DFT results

Q: What does r2SCAN meta-GGA give for TlGeAsO6 [P312]?
A: The Eg (r2SCAN, no SOC) is 1.34 eV.

Task: estimate the r2SCAN meta-GGA result for Cs2OHBr [P2_1/m].
Answer: Eg (r2SCAN, no SOC) 4.11 eV

Q: What does r2SCAN meta-GGA give for K2PF6Br [C2/m]?
A: The Eg (r2SCAN, no SOC) is 5.32 eV.

Q: What does r2SCAN meta-GGA give for C10H15N9Zn [P-1]?
A: The Eg (r2SCAN, no SOC) is 2.20 eV.

Task: estimate the r2SCAN meta-GGA result for Ag2Cs4SbP [Amm2].
Answer: Eg (r2SCAN, no SOC) 1.30 eV

Task: estimate the r2SCAN meta-GGA result for HfAg2Te3 [C2/m].
Answer: Eg (r2SCAN, no SOC) 0.73 eV

Q: What does r2SCAN meta-GGA give for BaAsF5 [Pbcm]?
A: The Eg (r2SCAN, no SOC) is 5.77 eV.

Q: What does r2SCAN meta-GGA give for FrAsP2O8 [P-3]?
A: The Eg (r2SCAN, no SOC) is 4.19 eV.

Task: estimate the r2SCAN meta-GGA result for In2CuAsTe2 [I-4m2].
Answer: Eg (r2SCAN, no SOC) 0.15 eV

Q: What does r2SCAN meta-GGA give for ordered Hf0.75Ti0.25O2 [P-1]?
A: The Eg (r2SCAN, no SOC) is 3.32 eV.

Experimentally, NbNaO3 (Pbcm) has a band gap of 3.4 eV (approximate typical value).
Q: What does r2SCAN meta-GGA give for NbNaO3 [Pnma]?
A: The Eg (r2SCAN, no SOC) is 2.51 eV.

Task: estimate the r2SCAN meta-GGA result for C2H5N3NaO4PS [P-1].
Answer: Eg (r2SCAN, no SOC) 4.04 eV

Q: What does r2SCAN meta-GGA give for ordered Ba0.8Ca0.2S [R-3m]?
A: The Eg (r2SCAN, no SOC) is 2.46 eV.

Task: estimate the r2SCAN meta-GGA result for In2K4Si8O21 [P2_1/c].
Answer: Eg (r2SCAN, no SOC) 4.59 eV

Q: What does r2SCAN meta-GGA give for InZn2NaTe4 [I-42m]?
A: The Eg (r2SCAN, no SOC) is 1.51 eV.

Task: estimate the r2SCAN meta-GGA result for LuSeI [Pmmn].
Answer: Eg (r2SCAN, no SOC) 2.49 eV

Q: What does r2SCAN meta-GGA give for Rb2Te5 [C2/m]?
A: The Eg (r2SCAN, no SOC) is 0.50 eV.

Task: estimate the r2SCAN meta-GGA result for ZrCaTeO6 [P312].
Answer: Eg (r2SCAN, no SOC) 3.44 eV

Task: estimate the r2SCAN meta-GGA result for HfPdLi4O6 [C2].
Answer: Eg (r2SCAN, no SOC) 2.21 eV

Q: What does r2SCAN meta-GGA give for ZnCaAsBr [R-3m]?
A: The Eg (r2SCAN, no SOC) is 1.26 eV.

Q: What does r2SCAN meta-GGA give for Rb6GeCl8 [R-3]?
A: The Eg (r2SCAN, no SOC) is 4.41 eV.

Q: What does r2SCAN meta-GGA give for WTe3O12 [P-1]?
A: The Eg (r2SCAN, no SOC) is 2.50 eV.

Task: estimate the r2SCAN meta-GGA result for CeLiNaS3 [P2_1/m].
Answer: Eg (r2SCAN, no SOC) 1.20 eV

Task: estimate the r2SCAN meta-GGA result for ZnAgYF6 [P-31c].
Answer: Eg (r2SCAN, no SOC) 3.03 eV

Q: What does r2SCAN meta-GGA give for ThLaN2I [P2_1/m]?
A: The Eg (r2SCAN, no SOC) is 2.43 eV.

Q: What does r2SCAN meta-GGA give for C9H9CrNO7 [Cc]?
A: The Eg (r2SCAN, no SOC) is 2.86 eV.

Task: estimate the r2SCAN meta-GGA result for Ba2TeBr2 [P-3m1].
Answer: Eg (r2SCAN, no SOC) 3.26 eV

Q: What does r2SCAN meta-GGA give for Ag6Se2S [P4_2/mnm]?
A: The Eg (r2SCAN, no SOC) is 0.42 eV.

Task: estimate the r2SCAN meta-GGA result for Rb4PoSe [P4/mmm].
Answer: Eg (r2SCAN, no SOC) 1.94 eV

Q: What does r2SCAN meta-GGA give for HfKCsS3 [C2/c]?
A: The Eg (r2SCAN, no SOC) is 2.61 eV.

Task: estimate the r2SCAN meta-GGA result for Tl2Hg3F8 [C2/m].
Answer: Eg (r2SCAN, no SOC) 2.13 eV

Q: What does r2SCAN meta-GGA give for C16H14CuIN2S3 [P-1]?
A: The Eg (r2SCAN, no SOC) is 1.88 eV.